Computed values

tetragonal Ru$_2$Pt$_2$NiAl$_5$ [P4/mmm], neutral Ru monovacancy, 40-site supercell by r2SCAN -> average outward displacement of the defect's nearest neighbors 0.005 angstrom, largest displacement magnitude among host-lattice atoms 0.056 angstrom
TiSi5C6 [R3], neutral C-on-Si antisite (site 1 of 3), 48-atom cell by r2SCAN -> average outward displacement of the defect's nearest neighbors -0.210 angstrom, largest displacement magnitude among host-lattice atoms 0.233 angstrom
trigonal ScHf$_2$B$_6$ [P$\bar{3}$1m], neutral B monovacancy, 27-site supercell by r2SCAN -> average outward displacement of the defect's nearest neighbors 0.128 angstrom, largest displacement magnitude among host-lattice atoms 0.142 angstrom
La2MnPt3As4 [P-4m2], neutral Pt vacancy (4-fold site), 30-atom cell by PBEsol (remark: not the ground state) -> average outward displacement of the defect's nearest neighbors -0.086 angstrom, largest displacement magnitude among host-lattice atoms 0.087 angstrom